## tetragonal Zn2NbSi in P4/mmm
MS2 results
calculated energy band gap: 0.00 eV

## monoclinic W2STeSe2 in Cm
vdW-DF2 results
CBM effective mass: 0.61 m_0

## orthorhombic CuBa2O3 in Immm, +1% uniaxial strain along [001]
HSE03 results
average volume per atom: 17.1 Å³/atom

## YCuSnSe2S in Cc
GGA-PBEsol results
volumetric mass density: 5.723 g/cc
⟨d_NN⟩: 2.485 Å
a-axis length: 3.947 Å
length of lattice vector b: 13.03 Å
c-axis lattice parameter: 10.40 Å
cell angle beta (conventional cell): 90.00 degrees